DFT results

Q: What does DD-PBE0 on HSE06 geometries give for Sc on Zr's site in monoclinic ZrO2 in P21/c (charge 0, spin 1/2, about C1 symmetry, nucleus: Zr with 7 O at 2.04 to 2.24 Å, 2.17 Å from the atom with the most spin) (remark: a lower, rearranged state exists; the isotropic part is numerically unsure by about 3 MHz; the isotropic part lacks core polarization)?
A: The ⁹¹Zr Fermi contact term A_iso is 10.4 MHz.